Computed values

InGaZnO4 in a low-density amorphous state at 5.24 g/cm³, O atom (bonded to 1 Ga and 3 Zn; 3.07 Å from the defect) at an O vacancy holding two H (charge +2; as one H on metal and a hydroxyl; the missing O was bonded to 2 In and 2 Zn; nearest metals Zn at 1.9 Å, Zn at 2.0 Å, In at 2.3 Å, In at 2.7 Å and Ga at 3.5 Å) / DFT (r2SCAN) (remark: not checked against measurements; a learned potential made the glass; without the cell's charged background, about 0.2 eV higher per unit of positive charge; with the core hole its sign may differ) / initial-state O 1s binding-energy shift (relative to its element's mean in the defect-free film) 0.19 eV / initial-state O 1s binding-energy shift (relative to the same atom without the defect) 0.18 eV
TMS-functionalized SiO2(101) (α-cristobalite, 2.4 OTMS and 2.4 OH per nm²), band of the rock of CH3 bonded to Si (mixed with the antisymmetric Si-C stretch of CH3 bonded to Si; motion of the slab's own bonds; the 3rd highest in wavenumber of 3 such; 12 modes per cell), 1.6 nm² cell / r²SCAN+rVV10 (remark: not checked against measurements; one of several forms of this termination; less sure, as it couples to atoms that were held) / infrared intensity (per cell, field normal to the surface) 4.0 km/mol